First-principles data

With r2SCAN+rVV10 with HSE06 band edges, we obtain for the K(110)/Gd2Sn2O7(110) contact (remark: this method failed a lab check: a barrier's change between two metals on one substrate; 4f levels left out) an n-type Schottky barrier height of 1.14 eV and a p-type Schottky barrier height of 3.41 eV.
With r2SCAN+rVV10 with HSE06 band edges, we obtain for the Ag(100)/CaTiSiO5(100) contact (remark: this method failed a lab check: a barrier's change between two metals on one substrate) an n-type Schottky barrier height of 0.478 eV and a p-type Schottky barrier height of 4.26 eV.
Calculations on Mg2NF(001) grown on InAs(110) with r2SCAN+rVV10 with HSE06 band edges yield a hole barrier from the film into the substrate of -0.546 eV and an electron barrier from the substrate into the film of 2.84 eV.
With r2SCAN+rVV10, we obtain for V2O5(001) with a NiSi(011) overlayer a d_min (film–substrate) of 1.62 Å and an interfacial dipole of -2.40 eV.
Calculations on Ge(100) with an AgLaOS(001) overlayer with r2SCAN+rVV10 yield a d_min (film–substrate) of 2.54 Å and an interfacial dipole of -1.31 eV.
Calculations on Sr4OS3 [Pmn21] with hybrid DFT (HSE06) yield a calculated E_g (direct) of 3.53 eV and a calculated E_g (with SOC) of 3.53 eV.
With r2SCAN+rVV10 with HSE06 band edges, we obtain for the Pb(111)/SrO-terminated SrTiO3(001) (cubic perovskite structure) interface an n-type Schottky barrier height of 1.10 eV.
With r2SCAN+rVV10, we obtain for AgScO2(01-12) with an YSe(100) overlayer (remark: this method failed a lab check: work of separation) a W_sep of 1.55 J/m2.
Calculations on PtSTe on HfS2 with HSE06 with r2SCAN's spin-orbit shift (remark: unreliable, as it has next to no gap) yield a calculated bandgap of the bottom layer of 2.01 eV and a calculated bandgap of the top layer of 1.23 eV.
With r2SCAN+rVV10, we obtain for Ta2AlC(0001) with a NbPd3(001) overlayer a W_sep of 5.60 J/m2, a d_min (film–substrate) of 2.66 Å and a Φ(film) − Φ(substrate) of -0.383 eV.
With r2SCAN+rVV10, we obtain for LiTaO3(11-20) with a TiN(100) overlayer a d_min (film–substrate) of 1.96 Å and an interfacial dipole of -0.975 eV.
Calculations on P4/mbm Ta3B2(110) on P3121 GaPO4(0001) with r2SCAN+rVV10 with HSE06 band edges (remark: this method failed a lab check: a barrier's change between two metals on one substrate) yield an n-type Schottky barrier height of 1.77 eV and a p-type Schottky barrier height of 4.95 eV.
Calculations on KMgH3(100) grown on ZnIn2Se4(100) with r2SCAN+rVV10 with HSE06 band edges yield a hole barrier from the film into the substrate of 0.0586 eV and an electron barrier from the substrate into the film of 1.86 eV.
With r2SCAN+rVV10, we obtain for Y3Zr2N4 [P-3m1] (remark: the crystal is unstable) an exothermicity of the reaction with Mg(s) of 1.05 eV per Mg atom.
With r2SCAN+rVV10, we obtain for ScAl3C3(0001) with a SrTl(111) overlayer (remark: this method failed a lab check: work of separation) a W_sep of 1.83 J/m2.
With a dielectric-dependent hybrid + spin-orbit coupling, we obtain for LaGaO3/K0.5Ag0.5NbO3 on LaGaO3(001) a hole barrier from the first layer into the second layer of -0.650 eV, a calculated bandgap of the first layer of 5.82 eV and a calculated bandgap of the second layer of 2.54 eV.